DFT results

PBE gives a sheet of GeSSe (remark: doubtful) an electron affinity of 5.54 eV.
r²SCAN predicts that a free-standing 2D crystal of GaTeCl has an electron affinity of 4.16 eV.
PBEsol predicts that a free-standing 2D crystal of BiSbSe$_{2}$Te (remark: doubtful) has an electron affinity of 4.92 eV.
PW91 gives a sheet of Mg2SnBr6 an electron affinity of 3.49 eV.
r²SCAN gives a free-standing 2D crystal of ordered Mo$_{0.5}$W$_{0.5}$STe (remark: doubtful) an electron affinity of 4.78 eV.
PBEsol gives a free-standing 2D crystal of PbZrBr$_{6}$ (biaxially strained in plane by +1.5%) an electron affinity of 4.23 eV.
r²SCAN gives a free-standing 2D crystal of SnTe an electron affinity of 3.26 eV.
HSE06@PBE gives a free-standing 2D crystal of ordered In$_{0.75}$Ga$_{0.25}$Se$_{0.75}$S$_{0.25}$ (biaxially strained in plane by -1.2%) (remark: doubtful) an electron affinity of 3.65 eV.
LDA predicts that a free-standing 2D crystal of ordered Al$_{0.5}$In$_{0.25}$Ga$_{0.25}$Te$_{0.25}$Se$_{0.75}$ (biaxially strained in plane by -2%) (remark: doubtful) has an electron affinity of 4.10 eV.
HSE06@PBE gives a free-standing 2D crystal of Mg$_{2}$GeBr$_{6}$ an electron affinity of 2.89 eV.
HSE06 gives a free-standing 2D crystal of ordered AlSe$_{0.5}$S$_{0.5}$ (biaxially strained in plane by +6%) an electron affinity of 3.82 eV.
LDA gives a free-standing 2D crystal of Bi$_{2}$Se$_{2}$Te (biaxially strained in plane by -1%) an electron affinity of 4.86 eV.
WC gives a free-standing 2D crystal of BiSbS$_{3}$ (remark: doubtful) an electron affinity of 5.26 eV.
r²SCAN predicts that a free-standing 2D crystal of ordered GaTe$_{0.5}$Se$_{0.5}$ (biaxially strained in plane by +0.5%) (remark: doubtful) has an electron affinity of 4.12 eV.
HSE06 gives a free-standing 2D crystal of Sn$_{3}$MgO$_{4}$ (biaxially strained in plane by +0.75%) (remark: doubtful) an electron affinity of 1.80 eV.
PBE+D3(BJ) predicts that a free-standing 2D crystal of BSb has an electron affinity of 4.17 eV.
PBE predicts that a sheet of Ti2Se3S has an electron affinity of 5.66 eV.
PBEsol gives a free-standing 2D crystal of InI (biaxially strained in plane by +1.6%) an electron affinity of 2.88 eV.
PBE predicts that a free-standing 2D crystal of BP has an electron affinity of 4.31 eV.
HSE06 gives a free-standing 2D crystal of PtS$_{2}$ an electron affinity of 4.42 eV.
PBEsol predicts that a free-standing 2D crystal of CrGaS$_{2}$I$_{2}$ has an electron affinity of 4.96 eV.
PBE predicts that a free-standing 2D crystal of NiPtO$_{4}$ (biaxially strained in plane by +4%) has an electron affinity of 6.78 eV.
rSCAN predicts that a free-standing 2D crystal of ordered HfTe$_{0.5}$Se$_{0.5}$S (biaxially strained in plane by +1.5%) has an electron affinity of 4.94 eV.
PW91 predicts that a sheet of PbSe has an electron affinity of 3.27 eV.
r²SCAN gives a free-standing 2D crystal of MgAl$_{2}$H$_{8}$ (biaxially strained in plane by +1%) an electron affinity of 2.88 eV.
PBE0@PBE gives a free-standing 2D crystal of PbBr$_{2}$ an electron affinity of 3.70 eV.
PBEsol predicts that a free-standing 2D crystal of ordered In$_{0.5}$Ga$_{0.5}$S (remark: doubtful) has an electron affinity of 4.23 eV.
PBEsol predicts that a free-standing 2D crystal of Si$_{3}$C$_{5}$ (biaxially strained in plane by -0.8%) (remark: doubtful) has an electron affinity of 4.37 eV.
LDA gives a free-standing 2D crystal of Sb$_{2}$Te$_{3}$ (uniaxial ε = +1.6% along the shortest lattice translation) an electron affinity of 4.48 eV.
HSE06 gives a free-standing 2D crystal of InScSTe$_{2}$ (biaxially strained in plane by +2%) (remark: doubtful) an electron affinity of 4.55 eV.
HSE06@PBE predicts that a free-standing 2D crystal of InTe has an electron affinity of 3.51 eV.
PBE predicts that a free-standing 2D crystal of ordered In$_{0.5}$Ga$_{0.5}$Se (constrained to the InGaS$_{2}$ lattice) (remark: doubtful) has an electron affinity of 4.04 eV.